Relaxed structures from a DFT study of these cases:
- H2 adsorbed on a full inhibitor layer of butanoic acid (bound by nPrCOOH → C4H7O2* + ½ H2; 5.6 per nm²) on bare TiN(100)
- the reaction C4H7O2* + H2 → nPrCOOH + H* at a full inhibitor layer of butanoic acid (bound by nPrCOOH → C4H7O2* + ½ H2; 5.6 per nm²) on bare TiN(100)

They can include metastable forms and reference structures, such as a clean host or a free molecule. Learned potentials proposed many of the starting structures, and made any amorphous part.

A slab (C40H70N80O20Ti80), relaxed in r2SCAN+rVV10 with the first 80 atoms held:
290
Lattice="13.3585 0 0 0 13.3585 0 0 0 30" pbc="T T F"
N 0 0 6
N 6.679 0 6
Ti 4.676 0.668 6
Ti 11.355 0.668 6
N 2.672 1.336 6
N 9.351 1.336 6
Ti 0.668 2.004 6
Ti 7.347 2.004 6
N 5.343 2.672 6
N 12.023 2.672 6
Ti 3.34 3.34 6
Ti 10.019 3.34 6
N 1.336 4.008 6
N 8.015 4.008 6
Ti 6.011 4.676 6
Ti 12.691 4.676 6
N 4.008 5.343 6
N 10.687 5.343 6
Ti 2.004 6.011 6
Ti 8.683 6.011 6
N 0 6.679 6
N 6.679 6.679 6
Ti 4.676 7.347 6
Ti 11.355 7.347 6
N 2.672 8.015 6
N 9.351 8.015 6
Ti 0.668 8.683 6
Ti 7.347 8.683 6
N 5.343 9.351 6
N 12.023 9.351 6
Ti 3.34 10.019 6
Ti 10.019 10.019 6
N 1.336 10.687 6
N 8.015 10.687 6
Ti 6.011 11.355 6
Ti 12.691 11.355 6
N 4.008 12.023 6
N 10.687 12.023 6
Ti 2.004 12.691 6
Ti 8.683 12.691 6
Ti 0 0 8.112
Ti 6.679 0 8.112
N 4.676 0.668 8.112
N 11.355 0.668 8.112
Ti 2.672 1.336 8.112
Ti 9.351 1.336 8.112
N 0.668 2.004 8.112
N 7.347 2.004 8.112
Ti 5.343 2.672 8.112
Ti 12.023 2.672 8.112
N 3.34 3.34 8.112
N 10.019 3.34 8.112
Ti 1.336 4.008 8.112
Ti 8.015 4.008 8.112
N 6.011 4.676 8.112
N 12.691 4.676 8.112
Ti 4.008 5.343 8.112
Ti 10.687 5.343 8.112
N 2.004 6.011 8.112
N 8.683 6.011 8.112
Ti 0 6.679 8.112
Ti 6.679 6.679 8.112
N 4.676 7.347 8.112
N 11.355 7.347 8.112
Ti 2.672 8.015 8.112
Ti 9.351 8.015 8.112
N 0.668 8.683 8.112
N 7.347 8.683 8.112
Ti 5.343 9.351 8.112
Ti 12.023 9.351 8.112
N 3.34 10.019 8.112
N 10.019 10.019 8.112
Ti 1.336 10.687 8.112
Ti 8.015 10.687 8.112
N 6.011 11.355 8.112
N 12.691 11.355 8.112
Ti 4.008 12.023 8.112
Ti 10.687 12.023 8.112
N 2.004 12.691 8.112
N 8.683 12.691 8.112
Ti 4.676 0.663 10.229
Ti 11.354 0.673 10.224
Ti 0.672 2.008 10.23
Ti 7.338 1.993 10.224
Ti 3.343 3.341 10.221
Ti 10.016 3.34 10.217
Ti 6.011 4.669 10.242
Ti 12.697 4.687 10.221
Ti 2.004 6.016 10.222
Ti 8.683 6.006 10.23
Ti 4.687 7.336 10.228
Ti 11.349 7.35 10.226
N 2.676 8.015 10.242
Ti 0.666 8.689 10.218
Ti 7.348 8.678 10.229
Ti 3.342 10.02 10.207
Ti 10.02 10.019 10.238
N 1.335 10.693 10.248
Ti 6.009 11.347 10.226
Ti 12.687 11.358 10.226
N 4.004 12.023 10.25
Ti 1.996 12.702 10.22
Ti 8.69 12.689 10.226
N 13.355 0.006 10.256
N 2.673 1.339 10.259
N 9.348 1.335 10.253
N 5.343 2.668 10.259
N 12.026 2.677 10.251
N 1.338 4.012 10.252
N 8.011 4.001 10.256
N 4.009 5.342 10.261
N 10.689 5.344 10.256
N -0.001 6.688 10.258
N 6.683 6.673 10.266
N 9.349 8.014 10.261
N 5.344 9.344 10.26
N 12.021 9.353 10.256
N 8.016 10.685 10.251
N 10.689 12.024 10.262
N 6.679 13.349 10.262
N 10.019 3.339 12.245
N 3.339 10.023 12.233
N 4.684 0.628 12.291
N 11.342 0.703 12.292
N 7.319 1.976 12.291
N 3.341 3.342 12.25
N 12.72 4.702 12.282
N 8.698 5.975 12.292
N 1.993 6.05 12.288
N 4.693 7.317 12.3
N 11.335 7.337 12.29
Ti 2.672 8.026 12.34
N 0.694 8.705 12.292
N 7.334 8.697 12.299
Ti 1.336 10.692 12.347
N 5.978 11.33 12.294
N 12.704 11.339 12.293
N 1.988 12.723 12.283
N 8.707 12.703 12.298
Ti -0.001 0.021 12.372
Ti 9.341 1.343 12.361
Ti 2.669 1.351 12.378
N 0.672 2.016 12.356
Ti 5.344 2.654 12.371
Ti 12.024 2.677 12.351
Ti 1.332 4.03 12.358
Ti 8.006 3.991 12.368
N 6.009 4.662 12.376
Ti 4.008 5.336 12.375
Ti 10.692 5.329 12.363
Ti 0.008 6.714 12.376
Ti 6.691 6.667 12.385
Ti 9.348 8.015 12.378
Ti 5.332 9.345 12.372
Ti 12.024 9.355 12.37
N 10.02 10.019 12.363
Ti 8.025 10.68 12.352
Ti 3.992 12.015 12.354
Ti 10.699 12.036 12.378
Ti 6.677 13.323 12.38
O 2.966 8.158 14.325
O 7.84 10.941 14.335
O 3.043 1.467 14.388
O 9.176 1.67 14.376
O 5.096 2.375 14.404
O 11.933 3.015 14.361
O 8.18 3.685 14.383
O 1.614 4.215 14.362
O 10.939 5.029 14.401
O 3.659 5.148 14.419
O 7.083 6.762 14.421
O 13.177 7.044 14.421
O 9.091 7.772 14.38
O 12.161 9.049 14.379
O 4.997 9.116 14.429
O 1.634 10.877 14.364
O 3.649 11.872 14.382
O 11.046 12.216 14.397
O 6.79 12.925 14.421
O 13.053 13.228 14.377
C 4.147 1.746 14.949
C 11.611 4.094 14.932
C 4.034 8.469 14.931
C 2.608 11.428 14.948
C 8.714 2.692 14.958
C 2.642 4.643 14.968
C 8.171 7.117 14.957
C 12.572 8.01 14.973
C 7.241 11.866 14.95
C 12.073 12.681 14.965
H 4.742 7 16.143
H 4.162 0.152 16.241
H 12.942 5.017 16.192
C 12.12 4.307 16.331
H 9.325 6.023 16.282
C 4.147 7.904 16.315
H 6.424 1.071 16.396
C 4.311 1.228 16.353
H 0.052 2.608 16.431
C 8.464 6.699 16.375
C 12.235 7.9 16.439
C 2.507 11.593 16.442
C 7.036 11.646 16.423
C 8.841 2.773 16.457
C 2.599 4.504 16.47
H 6.994 5.159 16.524
H 11.407 7.18 16.478
H 7.449 9.551 16.503
H 10.998 10.798 16.522
C 12.178 12.568 16.464
H 10.169 1.113 16.635
H 3.151 7.565 16.611
H 5.955 11.509 16.559
H 2.011 12.559 16.606
H 2.059 3.576 16.674
H 9.56 3.576 16.658
H 4.627 3.869 16.657
H 8.853 10.543 16.683
H 13.173 12.166 16.668
H 1.954 5.309 16.842
H 11.834 8.858 16.773
H 0.742 10.407 16.758
H 12.193 0.226 16.872
H 3.462 1.582 16.949
H 7.89 3.137 16.852
H 11.362 4.837 16.917
H 0.453 6.537 16.93
H 8.834 7.579 16.914
H 2.232 9.528 16.896
H 3.516 11.694 16.85
H 8.509 0.725 16.954
C 5.639 1.467 17.043
C 12.616 3.056 17.034
C 7.809 10.463 16.982
H 10.142 12.228 17.029
H 7.286 12.565 16.955
C 9.272 1.486 17.13
H 11.812 2.319 17.057
H 5.841 2.534 17.146
H 4.375 5.509 17.147
C 7.331 6.016 17.113
C 11.103 11.715 17.108
C 3.934 4.517 17.191
H 6.48 6.696 17.17
H 5.859 8.827 17.212
C 1.76 10.478 17.151
C 0.001 7.434 17.353
H 0.79 8.186 17.37
C 4.791 8.746 17.403
H 4.399 9.766 17.376
C 5.666 0.808 18.418
H 5.423 13.103 18.352
C 13.093 3.342 18.451
H 0.54 4.08 18.461
H 8.61 4.936 18.5
C 7.74 5.597 18.518
C 7.692 10.386 18.497
C 9.506 1.663 18.623
C 3.786 4.099 18.647
H 12.329 10.799 18.642
C 11.412 11.388 18.561
H 3.321 3.114 18.735
C 1.758 10.676 18.659
H 10.324 2.362 18.814
H 12.091 6.397 18.775
C 12.864 7.171 18.767
C 4.545 8.139 18.78
H 6.648 10.347 18.818
H 6.648 0.891 18.888
H 0.107 2.437 18.936
H 4.965 7.132 18.852
H 8.197 9.503 18.898
H 1.269 11.616 18.931
H 6.934 5.065 19.029
H 3.473 8.063 18.985
H 10.606 10.813 19.021
H 8.141 11.267 18.965
H 9.758 0.715 19.103
H 4.936 1.268 19.089
H 8.617 2.063 19.119
H 12.285 3.74 19.07
H 8.001 6.466 19.128
H 2.778 10.711 19.05
H 4.752 4.057 19.154
H 3.155 4.806 19.193
H 12.429 8.075 19.203
H 1.234 9.867 19.173
H 11.556 12.296 19.154
H 0.314 6.84 19.423
H 4.995 8.742 19.572

A slab (C36H64N80O18Ti80), relaxed in r2SCAN+rVV10 with the first 80 atoms held:
278
Lattice="13.3585 0 0 0 13.3585 0 0 0 30" pbc="T T F"
N 0 0 6
N 6.679 0 6
Ti 4.676 0.668 6
Ti 11.355 0.668 6
N 2.672 1.336 6
N 9.351 1.336 6
Ti 0.668 2.004 6
Ti 7.347 2.004 6
N 5.343 2.672 6
N 12.023 2.672 6
Ti 3.34 3.34 6
Ti 10.019 3.34 6
N 1.336 4.008 6
N 8.015 4.008 6
Ti 6.011 4.676 6
Ti 12.691 4.676 6
N 4.008 5.343 6
N 10.687 5.343 6
Ti 2.004 6.011 6
Ti 8.683 6.011 6
N 0 6.679 6
N 6.679 6.679 6
Ti 4.676 7.347 6
Ti 11.355 7.347 6
N 2.672 8.015 6
N 9.351 8.015 6
Ti 0.668 8.683 6
Ti 7.347 8.683 6
N 5.343 9.351 6
N 12.023 9.351 6
Ti 3.34 10.019 6
Ti 10.019 10.019 6
N 1.336 10.687 6
N 8.015 10.687 6
Ti 6.011 11.355 6
Ti 12.691 11.355 6
N 4.008 12.023 6
N 10.687 12.023 6
Ti 2.004 12.691 6
Ti 8.683 12.691 6
Ti 0 0 8.112
Ti 6.679 0 8.112
N 4.676 0.668 8.112
N 11.355 0.668 8.112
Ti 2.672 1.336 8.112
Ti 9.351 1.336 8.112
N 0.668 2.004 8.112
N 7.347 2.004 8.112
Ti 5.343 2.672 8.112
Ti 12.023 2.672 8.112
N 3.34 3.34 8.112
N 10.019 3.34 8.112
Ti 1.336 4.008 8.112
Ti 8.015 4.008 8.112
N 6.011 4.676 8.112
N 12.691 4.676 8.112
Ti 4.008 5.343 8.112
Ti 10.687 5.343 8.112
N 2.004 6.011 8.112
N 8.683 6.011 8.112
Ti 0 6.679 8.112
Ti 6.679 6.679 8.112
N 4.676 7.347 8.112
N 11.355 7.347 8.112
Ti 2.672 8.015 8.112
Ti 9.351 8.015 8.112
N 0.668 8.683 8.112
N 7.347 8.683 8.112
Ti 5.343 9.351 8.112
Ti 12.023 9.351 8.112
N 3.34 10.019 8.112
N 10.019 10.019 8.112
Ti 1.336 10.687 8.112
Ti 8.015 10.687 8.112
N 6.011 11.355 8.112
N 12.691 11.355 8.112
Ti 4.008 12.023 8.112
Ti 10.687 12.023 8.112
N 2.004 12.691 8.112
N 8.683 12.691 8.112
Ti 4.673 0.661 10.222
Ti 11.352 0.654 10.215
N 9.35 1.334 10.248
Ti 0.687 2 10.227
Ti 7.341 1.992 10.216
N 12.025 2.678 10.23
Ti 3.335 3.344 10.222
Ti 9.99 3.329 10.211
N 1.34 4.011 10.249
Ti 6.018 4.675 10.237
Ti 12.722 4.699 10.22
N 10.684 5.347 10.232
Ti 2.004 6.017 10.227
Ti 8.651 6.036 10.225
Ti 4.699 7.332 10.236
Ti 11.341 7.377 10.215
Ti 0.668 8.677 10.224
Ti 7.356 8.671 10.236
Ti 3.341 10.016 10.21
Ti 10.011 10.018 10.236
Ti 6.013 11.342 10.229
Ti 12.691 11.354 10.226
Ti 1.999 12.699 10.221
Ti 8.693 12.696 10.227
N -0.001 0.004 10.255
N 2.677 1.337 10.26
N 5.342 2.672 10.257
N 8.009 4.006 10.256
N 4.009 5.341 10.268
N 6.676 6.674 10.274
N 13.354 6.69 10.263
N 2.68 8.012 10.252
N 9.349 8.022 10.267
N 5.347 9.343 10.267
N 12.023 9.36 10.254
N 1.336 10.689 10.252
N 8.015 10.687 10.264
N 4.006 12.02 10.25
N 10.689 12.016 10.263
N 6.68 13.349 10.253
Ti 12.032 2.685 12.207
N 3.339 3.335 12.248
Ti 10.695 5.342 12.196
N 3.342 10.017 12.238
N 4.687 0.631 12.28
N 11.349 0.706 12.284
N 7.331 1.982 12.288
N 10.049 3.359 12.291
N 1.984 6.043 12.293
N 8.699 5.982 12.275
N 4.699 7.306 12.301
N 11.33 7.34 12.273
N 0.697 8.699 12.302
N 7.34 8.702 12.298
N 5.982 11.333 12.302
N 12.708 11.343 12.294
N 1.99 12.721 12.285
N 8.712 12.707 12.296
Ti -0.001 0.018 12.372
Ti 2.67 1.349 12.382
Ti 9.355 1.348 12.353
N 0.664 2.014 12.365
Ti 5.342 2.655 12.361
Ti 1.317 4.018 12.36
Ti 8.012 3.969 12.363
N 6.007 4.659 12.366
N 12.678 4.685 12.364
Ti 4.003 5.323 12.389
Ti 13.355 6.699 12.386
Ti 2.659 8.024 12.352
Ti 5.332 9.343 12.38
Ti 12.032 9.356 12.362
N 10.018 10.02 12.362
Ti 1.342 10.694 12.356
Ti 8.018 10.702 12.375
Ti 3.999 12.014 12.355
Ti 10.704 12.044 12.379
Ti 6.68 13.343 12.361
Ti 6.691 6.657 12.573
Ti 9.356 8.034 12.555
O 1.594 4.175 14.348
O 2.974 8.121 14.336
O 3.078 1.425 14.403
O 9.298 1.68 14.392
O 5.091 2.414 14.353
O 8.217 3.647 14.391
O 3.618 5.144 14.435
O 7.079 6.731 14.375
O 13.09 7.023 14.426
O 9.16 7.758 14.368
O 4.994 9.098 14.425
O 12.173 9.074 14.366
O 1.655 10.872 14.375
O 7.844 11.043 14.372
O 3.673 11.859 14.377
O 11.051 12.198 14.392
O 6.821 13.044 14.38
O 13.04 13.242 14.384
H 8.829 5.79 14.749
C 4.186 1.745 14.928
C 4.047 8.437 14.936
C 8.874 2.727 14.96
C 2.562 4.701 14.973
C 8.358 6.765 14.954
C 12.539 8.024 14.971
C 2.643 11.405 14.956
C 7.326 12.033 14.956
C 12.082 12.648 14.965
H 4.533 0.166 16.215
H 4.619 6.9 16.154
C 4.477 1.255 16.319
H 6.598 1.392 16.343
C 4.17 7.886 16.325
H 11.07 1.886 16.396
C 9.207 2.933 16.418
C 12.204 7.978 16.438
H 9.616 3.947 16.508
C 2.361 4.842 16.459
H 7.399 4.984 16.549
C 8.285 6.935 16.461
H 11.118 7.814 16.461
H 10.976 10.725 16.475
C 2.577 11.541 16.455
C 7.294 12.015 16.46
C 12.22 12.452 16.452
H 2.052 5.883 16.599
H 7.213 9.91 16.586
H 13.192 11.974 16.595
H 2.081 12.504 16.641
H 1.501 4.227 16.731
H 3.161 7.688 16.69
H 8.011 7.965 16.702
H 5.809 2.883 16.775
H 12.869 5.967 16.77
H 9.3 6.78 16.847
H 12.348 8.982 16.845
H 0.835 10.319 16.76
H 8.811 10.537 16.791
H 3.595 11.644 16.838
H 6.26 12.228 16.757
H 7.88 12.873 16.813
H 12.312 0.08 16.917
H 9.714 0.915 16.9
H 3.601 1.443 16.95
C 5.765 1.8 16.919
H 6.309 6.271 16.95
C 10.159 1.907 17
H 8.263 2.956 16.974
H 2.334 9.471 16.958
H 10.173 12.176 17.001
H 4.413 5.125 17.059
C 7.334 5.928 17.097
H 6.037 8.574 17.093
C 7.771 10.712 17.064
C 11.113 11.626 17.077
H 3.833 3.493 17.228
C 1.84 10.419 17.173
C 12.927 6.937 17.27
H 0.631 7.198 17.312
C 4.982 8.669 17.339
H 4.747 9.736 17.269
C 3.546 4.534 17.359
C 5.901 1.46 18.396
C 10.494 2.195 18.456
C 11.393 11.262 18.527
H 5.861 0.38 18.567
H 10.992 3.162 18.562
C 7.601 5.703 18.577
C 7.592 10.68 18.573
H 12.316 10.683 18.617
H 8.599 5.283 18.736
H 11.31 6.555 18.664
C 12.363 6.85 18.682
C 1.796 10.653 18.676
H 6.848 1.822 18.805
C 3.2 4.781 18.822
H 4.993 7.109 18.844
C 4.734 8.166 18.755
H 6.544 10.828 18.849
H 11.157 1.434 18.872
H 10.584 10.662 18.948
H 1.269 11.58 18.916
H 5.094 1.913 18.979
H 6.877 5.011 19.016
H 2.874 5.811 18.982
H 3.68 8.271 19.029
H 7.914 9.724 18.994
H 9.591 2.221 19.071
H 2.389 4.124 19.146
H 7.547 6.64 19.139
H 2.805 10.73 19.089
H 8.173 11.47 19.058
H 12.422 7.815 19.191
H 1.288 9.836 19.194
H 11.507 12.154 19.151
H 12.906 6.12 19.285
H 4.058 4.598 19.473
H 5.327 8.717 19.486

A slab (C40H70N80O20Ti80), relaxed in r2SCAN+rVV10 with the first 80 atoms held:
290
Lattice="13.3585 0 0 0 13.3585 0 0 0 30" pbc="T T F"
N 0 0 6
N 6.679 0 6
Ti 4.676 0.668 6
Ti 11.355 0.668 6
N 2.672 1.336 6
N 9.351 1.336 6
Ti 0.668 2.004 6
Ti 7.347 2.004 6
N 5.343 2.672 6
N 12.023 2.672 6
Ti 3.34 3.34 6
Ti 10.019 3.34 6
N 1.336 4.008 6
N 8.015 4.008 6
Ti 6.011 4.676 6
Ti 12.691 4.676 6
N 4.008 5.343 6
N 10.687 5.343 6
Ti 2.004 6.011 6
Ti 8.683 6.011 6
N 0 6.679 6
N 6.679 6.679 6
Ti 4.676 7.347 6
Ti 11.355 7.347 6
N 2.672 8.015 6
N 9.351 8.015 6
Ti 0.668 8.683 6
Ti 7.347 8.683 6
N 5.343 9.351 6
N 12.023 9.351 6
Ti 3.34 10.019 6
Ti 10.019 10.019 6
N 1.336 10.687 6
N 8.015 10.687 6
Ti 6.011 11.355 6
Ti 12.691 11.355 6
N 4.008 12.023 6
N 10.687 12.023 6
Ti 2.004 12.691 6
Ti 8.683 12.691 6
Ti 0 0 8.112
Ti 6.679 0 8.112
N 4.676 0.668 8.112
N 11.355 0.668 8.112
Ti 2.672 1.336 8.112
Ti 9.351 1.336 8.112
N 0.668 2.004 8.112
N 7.347 2.004 8.112
Ti 5.343 2.672 8.112
Ti 12.023 2.672 8.112
N 3.34 3.34 8.112
N 10.019 3.34 8.112
Ti 1.336 4.008 8.112
Ti 8.015 4.008 8.112
N 6.011 4.676 8.112
N 12.691 4.676 8.112
Ti 4.008 5.343 8.112
Ti 10.687 5.343 8.112
N 2.004 6.011 8.112
N 8.683 6.011 8.112
Ti 0 6.679 8.112
Ti 6.679 6.679 8.112
N 4.676 7.347 8.112
N 11.355 7.347 8.112
Ti 2.672 8.015 8.112
Ti 9.351 8.015 8.112
N 0.668 8.683 8.112
N 7.347 8.683 8.112
Ti 5.343 9.351 8.112
Ti 12.023 9.351 8.112
N 3.34 10.019 8.112
N 10.019 10.019 8.112
Ti 1.336 10.687 8.112
Ti 8.015 10.687 8.112
N 6.011 11.355 8.112
N 12.691 11.355 8.112
Ti 4.008 12.023 8.112
Ti 10.687 12.023 8.112
N 2.004 12.691 8.112
N 8.683 12.691 8.112
Ti 4.676 0.662 10.23
Ti 11.354 0.673 10.225
Ti 0.672 2.009 10.229
Ti 7.337 1.992 10.224
Ti 3.343 3.34 10.221
Ti 10.016 3.339 10.216
Ti 6.01 4.669 10.24
Ti 12.697 4.687 10.222
Ti 2.004 6.016 10.223
Ti 8.683 6.006 10.23
Ti 4.687 7.335 10.228
Ti 11.349 7.35 10.226
N 2.676 8.016 10.242
Ti 0.665 8.689 10.217
Ti 7.348 8.679 10.229
Ti 3.342 10.02 10.207
Ti 10.02 10.019 10.238
N 1.335 10.693 10.247
Ti 6.01 11.347 10.226
Ti 12.686 11.357 10.225
N 4.004 12.023 10.25
Ti 1.996 12.702 10.219
Ti 8.689 12.689 10.227
N 13.355 0.006 10.255
N 2.672 1.339 10.26
N 9.347 1.335 10.253
N 5.342 2.668 10.259
N 12.026 2.678 10.251
N 1.338 4.012 10.252
N 8.01 4.001 10.256
N 4.009 5.342 10.261
N 10.689 5.343 10.256
N -0.001 6.688 10.259
N 6.683 6.673 10.265
N 9.349 8.014 10.261
N 5.344 9.344 10.26
N 12.021 9.353 10.256
N 8.017 10.684 10.252
N 10.688 12.024 10.262
N 6.679 13.349 10.262
N 10.018 3.339 12.243
N 3.339 10.023 12.233
N 4.683 0.628 12.291
N 11.342 0.704 12.292
N 7.318 1.976 12.293
N 3.342 3.342 12.25
N 12.719 4.701 12.284
N 8.698 5.974 12.292
N 1.993 6.051 12.288
N 4.693 7.317 12.299
N 11.335 7.337 12.29
Ti 2.671 8.025 12.339
N 0.694 8.704 12.292
N 7.334 8.697 12.299
Ti 1.336 10.692 12.345
N 5.978 11.33 12.294
N 12.704 11.339 12.292
N 1.987 12.724 12.282
N 8.707 12.704 12.299
Ti 13.357 0.021 12.37
Ti 9.341 1.345 12.361
Ti 2.667 1.35 12.378
N 0.672 2.016 12.356
Ti 5.342 2.654 12.372
Ti 12.025 2.677 12.352
Ti 1.333 4.031 12.357
Ti 8.005 3.991 12.367
N 6.009 4.662 12.374
Ti 4.01 5.337 12.376
Ti 10.692 5.328 12.363
Ti 0.006 6.715 12.377
Ti 6.693 6.668 12.384
Ti 9.348 8.015 12.378
Ti 5.332 9.344 12.372
Ti 12.024 9.356 12.37
N 10.02 10.02 12.363
Ti 8.024 10.679 12.354
Ti 3.991 12.014 12.355
Ti 10.698 12.036 12.378
Ti 6.678 13.324 12.382
O 2.965 8.156 14.324
O 7.838 10.941 14.337
O 3.039 1.468 14.382
O 9.177 1.673 14.376
O 5.093 2.374 14.41
O 11.931 3.012 14.363
O 8.179 3.687 14.381
O 1.616 4.22 14.361
O 10.934 5.025 14.397
O 3.661 5.154 14.417
O 7.083 6.762 14.419
O 13.175 7.045 14.426
O 9.091 7.772 14.381
O 12.161 9.05 14.377
O 4.995 9.116 14.43
O 1.63 10.875 14.36
O 3.645 11.871 14.383
O 11.046 12.218 14.395
O 6.788 12.925 14.424
O 13.054 13.229 14.377
C 4.141 1.746 14.95
C 11.608 4.092 14.931
C 4.032 8.469 14.932
C 2.602 11.426 14.946
C 8.711 2.694 14.956
C 2.639 4.659 14.968
C 8.17 7.116 14.956
C 12.568 8.011 14.975
C 7.237 11.865 14.952
C 12.072 12.685 14.964
H 4.738 7.003 16.15
H 4.152 0.146 16.23
H 12.963 5.004 16.166
C 12.124 4.317 16.324
H 9.312 6.003 16.273
C 4.141 7.907 16.317
H 6.406 1.077 16.436
C 4.291 1.222 16.353
C 8.462 6.691 16.372
C 12.22 7.908 16.44
C 2.496 11.589 16.441
C 7.024 11.641 16.424
H 0.032 2.601 16.468
C 8.825 2.772 16.456
C 2.588 4.547 16.471
H 6.97 5.171 16.521
H 11.383 7.199 16.475
H 7.446 9.548 16.51
H 11.002 10.803 16.524
C 12.168 12.582 16.464
H 3.145 7.566 16.609
H 5.943 11.494 16.551
H 2 12.555 16.603
H 10.165 1.124 16.658
H 2.01 3.646 16.69
H 9.543 3.574 16.667
H 4.598 3.857 16.654
H 8.846 10.546 16.691
H 13.164 12.191 16.68
H 7.871 3.135 16.843
H 1.977 5.386 16.827
H 11.827 8.873 16.765
H 0.723 10.413 16.751
H 12.171 0.243 16.865
H 8.5 0.716 16.926
H 3.428 1.564 16.936
H 11.381 4.878 16.901
H 8.846 7.563 16.913
H 2.206 9.522 16.882
H 3.503 11.688 16.853
H 0.386 6.506 16.988
C 7.801 10.463 16.987
H 10.129 12.23 17.011
H 7.261 12.561 16.96
C 5.605 1.463 17.07
C 9.249 1.483 17.131
H 11.781 2.348 17.089
C 12.596 3.073 17.054
C 7.32 6.023 17.11
C 1.741 10.474 17.143
C 11.094 11.725 17.104
H 5.798 2.53 17.189
C 3.922 4.519 17.193
H 4.391 5.499 17.157
H 6.48 6.717 17.167
H 5.844 8.844 17.217
C 13.328 7.437 17.37
H 0.786 8.159 17.361
C 4.777 8.75 17.409
H 4.374 9.766 17.388
C 5.604 0.789 18.438
H 5.388 13.08 18.354
C 13.063 3.386 18.47
H 0.519 4.115 18.47
H 8.58 4.922 18.498
C 7.722 5.6 18.516
C 7.682 10.389 18.502
C 9.438 1.65 18.631
C 3.763 4.09 18.644
C 11.391 11.411 18.563
H 3.271 3.117 18.721
C 1.744 10.663 18.653
H 12.317 10.839 18.658
H 12.024 6.495 18.825
H 4.962 7.126 18.843
C 12.821 7.243 18.792
C 4.538 8.131 18.781
H 6.637 10.347 18.821
H 6.568 0.891 18.943
H 10.254 2.344 18.852
H 8.189 9.509 18.906
H 1.277 11.612 18.932
H 0.06 2.488 18.981
H 6.907 5.087 19.03
H 3.466 8.047 18.986
H 2.765 10.674 19.043
H 10.59 10.823 19.015
H 8.126 11.274 18.969
H 9.67 0.698 19.113
H 4.841 1.226 19.088
H 8.536 2.053 19.1
H 12.252 3.809 19.068
H 8.003 6.466 19.122
H 4.727 4.015 19.15
H 3.151 4.807 19.2
H 12.412 8.175 19.192
H 1.204 9.862 19.162
H 11.51 12.324 19.153
H 0.258 6.911 19.462
H 4.985 8.729 19.577
